Computed values

Ca$_2$ScO$_3$ (space group #71), As interstitial ($\mathrm{As_{i}}$) / r2SCAN (remark: with the framework broken) / binding energy of one added As atom -0.85 eV
Hf$_8$C$_4$N (space group #166), As interstitial ($\mathrm{As_{i}}$) / r2SCAN / binding energy of one added As atom 1.07 eV / volume that one added As atom takes up 22.6 Å³ / change of the cell's net moment with one As atom added 0.00 μB
rhodarsenide (Rh$_2$As), As interstitial ($\mathrm{As_{i}}$) / r2SCAN (remark: with the framework broken) / binding energy of one added As atom -1.82 eV
LuBiO2 (space group R-3m), interstitial As / r2SCAN / binding energy of one added As atom -2.98 eV / volume that one added As atom takes up 20.8 Å³ / change of the cell's net moment with one As atom added 0.00 μB
Ba2FeUO6 (space group Fm-3m), interstitial As / r2SCAN+U / binding energy of one added As atom -4.58 eV / volume that one added As atom takes up 41.9 Å³ / change of the cell's net moment with one As atom added -3 μB
ZnBeGe$_2$N$_4$ (space group #82), As interstitial ($\mathrm{As_{i}}$) / r2SCAN / binding energy of one added As atom -8.21 eV / volume that one added As atom takes up 25.1 Å³ / change of the cell's net moment with one As atom added 1 μB
AlZr4N3 (space group P63/mmc), interstitial As / r2SCAN (remark: with the framework broken) / binding energy of one added As atom -0.05 eV
Ta$_2$Al$_4$C$_5$ (space group #166), As interstitial ($\mathrm{As_{i}}$) / r2SCAN / binding energy of one added As atom -4.97 eV / volume that one added As atom takes up 14.7 Å³ / change of the cell's net moment with one As atom added 0.00 μB
Co$_2$Al$_5$ (space group #194), As interstitial ($\mathrm{As_{i}}$) / r2SCAN / binding energy of one added As atom -2.82 eV / volume that one added As atom takes up 20.7 Å³ / change of the cell's net moment with one As atom added 0.00 μB